Computed values

wurtzite CdSe (P63mc) with In on 6.25% of the Cd sites (1.1×10²¹ cm⁻³), periodic array of neutral dopants, at the undoped r2SCAN+rVV10 lattice, site symmetry 3m
functional: r²SCAN
remark: not checked against measurements
⟨d$_{NN}$⟩ around In: 2.669 Å
shortest In nearest-neighbor distance: 2.667 Å
longest first-neighbour distance around the indium atom: 2.676 Å
shift of In away from its nominal lattice site: 0.02 Å
average bond length of the replaced host atom before doping: 2.642 Å